La3Al2 (P4/mbm) by PET-OMat-S (machine-learned potential) -> compression modulus 43 GPa
Al4Ga4Fe4Sc (I4/mmm, No. 139) by PET-OMat-S (machine-learned potential) -> compression modulus 120 GPa
Ga2InTi9N3 (P-3m1, No. 164) by SevenNet-0 (machine-learned potential) -> compression modulus 148 GPa
CoRu5Nb2Ta2 (Cm, No. 8) by PET-OMat-S (machine-learned potential) -> compression modulus 242 GPa
CaO3 (Aea2, No. 41) by MACE-MPA-0 (machine-learned potential) -> compression modulus 80 GPa
Zn3Hg2Se5 (Imm2, No. 44) by GGA-PBEsol -> compression modulus 59 GPa
AlAu4Y5 (P4/mmm, No. 123) by GGA-PBEsol -> compression modulus 89 GPa
BeAg2SnSe4 (I-4) by GGA-PBEsol -> compression modulus 60 GPa
SnTi4N2O (P-6m2, No. 187) by SevenNet-l3i5 (machine-learned potential) -> compression modulus 181 GPa
Ga2Au8Sc (P-1, No. 2) by GGA-PBEsol -> compression modulus 143 GPa
MnZr6Si2 (P-62m, No. 189) by GGA-PBEsol -> compression modulus 129 GPa
RhIrCo2Y2 (C2/m, No. 12) by MACE-MPA-0 (machine-learned potential) (remark: not the ground state) -> compression modulus 128 GPa
Sn2Te5 (C2/m, No. 12) by GGA-PBEsol -> compression modulus 18 GPa
TiNiSi2 (P4/nmm) by GGA-PBEsol -> compression modulus 149 GPa
Ga2ZnPdSr (I-4m2, No. 119) by GGA-PBEsol -> compression modulus 70 GPa
Sc3Ru2Co (Cmmm) by GGA-PBEsol -> compression modulus 148 GPa
Bi2BaO6 (P-31m, No. 162) by GGA-PBEsol -> compression modulus 75 GPa
RhSc2GeSi (C2/m, No. 12) by MACE-MPA-0 (machine-learned potential) -> compression modulus 106 GPa
ZnCaBa (I4mm, No. 107) by PET-OMAD-S (machine-learned potential) -> compression modulus 19 GPa
Ni2MgSi2 (I4/mmm, No. 139) by MACE-MPA-0 (machine-learned potential) -> compression modulus 108 GPa
MnLiNaBr2Cl2 (Pm, No. 6) by MACE-MPA-0 (machine-learned potential) -> compression modulus 19 GPa
NiY2Mg (P4/mmm, No. 123) by PET-OMat-S (machine-learned potential) -> compression modulus 50 GPa
Ag3Pd5 (Cmmm, No. 65) by EAM (force field) -> compression modulus 157 GPa
Ni5CoFe2 (Cmmm, No. 65) by PET-OMat-S (machine-learned potential) -> compression modulus 174 GPa
SnIn6Ba2 (P-3m1, No. 164) by PET-OMat-S (machine-learned potential) -> compression modulus 32 GPa
Cs2TlMnCl6 (Fm-3m) by SevenNet-l3i5 (machine-learned potential) -> compression modulus 22 GPa
Pt2Pd9Cu (P4/mmm) by GGA-PBEsol -> compression modulus 216 GPa
MgLaRhSi2 (I-4m2) by PET-OMat-S (machine-learned potential) -> compression modulus 102 GPa
K5H4F (Immm) by PET-MAD-S 1.6 (machine-learned potential) -> compression modulus 17 GPa
V3NbB4 (Cm, No. 8) by PET-MAD-S 1.6 (machine-learned potential) -> compression modulus 240 GPa
MgLaCuZn (F-43m) by PET-MAD-S 1.6 (machine-learned potential) -> compression modulus 54 GPa
Ni3Pd2Pt2Fe3 (P4mm, No. 99) by GGA-PBEsol -> compression modulus 223 GPa